First-principles data

Crystal, Case, Functional, Remark, Ti 2p3/2 core-level binding energy relative to EF (calibrated against one experimental peak) [eV]
bare TiN(100), "surface Ti atom (bonded to 5 N and H, and to B of the adsorbate; 0.1 Å below the adsorbate-free surface's top heavy atom) beside the adsorbed product of the step BH3 → BH2* + H*, coverage 0.86 per nm²", RPBE ΔSCF on r2SCAN+rVV10 geometries, "its lab check passed, but had no case like this; its calibration, in a metal, may not carry over; the product may have lower forms", 454.86